Calculated properties

CHF3 adsorbed on a free monolayer of MoS2 (coverage 0.72 per nm², intact) was studied in r2SCAN+rVV10, where its closest nonbonded contact between adsorbate H and surface S equals 3.08 Å, its largest-magnitude change in C-F bond length on adsorption (signed) equals 0.002 Å and its largest-magnitude change in C-H bond length on adsorption (signed) equals 0.001 Å.